Calculated properties

| Compound | Space group | Method | Remark | Result |
|---|---|---|---|---|
| orthorhombic Ca$_{2}$Ti$_{3}$O$_{8}$ | Cmm2 | r2SCAN | without LO-TO splitting | highest Γ-point phonon frequency 866 1/cm |
| orthorhombic BSeF | Amm2 | PBE | - | crystal density 2.24 g cm⁻³; decomposition energy (negative if stable) 60 meV atom⁻¹; E$_{coh}$ 4.61 eV per atom |
| orthorhombic cadmium silicon arsenide | Pna2$_{1}$ | r²SCAN+rVV10 | - | magnetization M 0.00 μB per atom |
| tetragonal La$_{2}$YBi$_{3}$Te$_{2}$ | I4/mmm | r2SCAN | - | formation energy per atom -1.32 eV per atom |